Calculated properties

Formula, Space group, System, Method, Remark, Result
zinc-blende InP, F-43m, Au_i, r2SCAN+rVV10 with HSE06 band edges, -, (+/0) level relative to the valence band maximum 1.41 eV; (+/0) level's depth below the conduction band minimum 0.01 eV
Dion–Jacobson layered perovskite Ba2CsO10Ta3, -, "Ti_Ta, site 1d at 0.5 0.5 0.5", hybrid DFT (HSE06), further charges may be stable, (0/-) level relative to the valence band maximum 0.78 eV; (0/-) level's depth below the conduction band minimum 2.60 eV